gas-phase dissociative ionization e⁻ + AsH2(NMe2) → AsH2 + NMe2⁺ + 2 e⁻ / PBE0-D3(BJ)//ωB97X-D3(BJ) (remark: not checked against measurements; a ground state's spin is unsure; the ion is taken intact, though it has a lower isomer) / thermochemical threshold at 0 K 10.86 eV
the gas-phase dissociative electron attachment e⁻ + AlH2(NHtBu) → AlH2 + NHtBu⁻ / r²SCAN-D4//ωB97X-D3(BJ) (remark: not checked against measurements) / thermochemical threshold at 0 K 3.47 eV
gas-phase dissociative ionization e⁻ + Mo(NtBu)(NH2) → Mo(NtBu)⁺ + NH2 + 2 e⁻ / r²SCAN-D4//ωB97X-D3(BJ) (remark: not checked against measurements) / thermochemical threshold at 0 K 9.81 eV
process MnBr(CO)(g) + e⁻ → Mn(CO)(g) + Br⁺(g) + 2e⁻ / r²SCAN-D4//ωB97X-D3(BJ) (remark: not checked against measurements; a ligand is only loosely held, with no true bond) / thermochemical threshold at 0 K 16.29 eV
dissociation of an isolated VOBr2 molecule into VOBr and Br⁻ upon capture of a free electron / B2GP-PLYP-D3(BJ)//ωB97X-D3(BJ) (remark: not checked against measurements) / thermochemical threshold at 0 K 0.42 eV
gas-phase DEA channel MnO(OH) + e⁻ → MnO⁻ + OH / ωB97M-V//ωB97X-D3(BJ) (remark: not checked against measurements; spin-contaminated) / thermochemical threshold at 0 K 2.27 eV
the gas-phase dissociative ionization e⁻ + MoBr2(CO)4 → MoBr(CO)4 + Br⁺ + 2 e⁻ / ωB97M-V//ωB97X-D3(BJ) (remark: not checked against measurements) / thermochemical threshold at 0 K 14.36 eV
the gas-phase ion-pair formation e⁻ + AlMe2(StBu) → AlMe(StBu)⁺ + CH3⁻ + e⁻ / ωB97M-V//ωB97X-D3(BJ) (remark: not checked against measurements) / thermochemical threshold at 0 K 9.39 eV
gas-phase dissociative ionization e⁻ + Hf(NMe2)(OH) → Hf(OH) + NMe2⁺ + 2 e⁻ / B2GP-PLYP-D3(BJ)//ωB97X-D3(BJ) (remark: not checked against measurements; a ground state's spin is unsure; the ion is taken intact, though it has a lower isomer) / thermochemical threshold at 0 K 12.85 eV
the gas-phase dissociative electron attachment e⁻ + C2F5CH=CH2 → CH2CHCF2CF2 + F⁻, parent molecule: 3,3,4,4,4-pentafluoro-1-butene / ωB97M-V//ωB97X-D3(BJ) (remark: not checked against measurements) / thermochemical threshold at 0 K 2.07 eV
dissociation of an isolated PO2I molecule into PO2 and I⁻ upon capture of a free electron / ωB97M-V//ωB97X-D3(BJ) (remark: not checked against measurements) / thermochemical threshold at 0 K -0.82 eV
dissociation of an isolated TaBr5 molecule into TaBr4 and Br⁻ upon capture of a free electron / PBE0-D3(BJ)//ωB97X-D3(BJ) (remark: not checked against measurements) / thermochemical threshold at 0 K -0.38 eV